Si,C-codoped wurtzite Al0.75Sc0.25N with 4.17% of the cation sites occupied by Si and 4.17% of the anion sites by C (stress-free, one quasi-random Al34Sc12Si2C2N46 cell) was studied in r2SCAN+rVV10, where its average Bader charge per Si atom equals 3.06 e.

tetragonal P42/nmc Hf0.75Zr0.25O2 with Si substituting 6.25% of the cations (stress-free, one quasi-random Hf23Zr7Si2O64 cell) was studied in r2SCAN+rVV10 (remark: the tetragonal cell is distorted, and is tetragonal only on average), where its average Bader charge per Si atom equals 3.31 e, its average Bader charge per Hf atom equals 2.74 e, its average Bader charge per Zr atom equals 2.70 e and its average Bader charge per O atom equals -1.38 e.